Task: estimate the r2SCAN ΔSCF result for a Ga atom (neighbours O at 1.79, 1.81, 1.84 and 1.84 Å; nearest metal In at 2.97 Å; 2.38 Å from the defect) at interstitial H (charge +1; as a hydroxyl; nearest metals Ga at 2.4 Å, Zn at 2.6 Å, Ga at 3.2 Å, In at 3.2 Å and Ga at 3.4 Å) in amorphous InGaZnO4 of low density (4.75 g/cm³) (remark: not checked against measurements; a learned potential made the glass; includes a lasting rearrangement of the glass; without the cell's charged background, about 0.2 eV higher per unit of positive charge).
Answer: Ga 2p binding energy relative to the average for gallium in the defect-free film -0.16 eV

Q: What does r2SCAN ΔSCF give for a Ga atom (with a share of the trapped electrons; neighbours O at 1.88, 1.96, 1.97 and 2.18 Å; nearest metal Ga at 2.41 Å; 3.43 Å from the defect) at interstitial H (charge -1; as a hydroxyl; nearest metals Ga at 2.2 Å, Ga at 2.7 Å, Ga at 3.0 Å, Ga at 3.2 Å and Ga at 3.3 Å) in a-Ga₂O₃ (remark: not checked against measurements; a learned potential made the glass; metals trap two of the electrons, and in HSE06 such forms are almost never as stable as charge +1; includes a lasting rearrangement of the glass; without the cell's charged background, about 0.2 eV higher per unit of positive charge)?
A: The Ga 2p binding energy relative to the average for gallium in the defect-free film is -0.83 eV.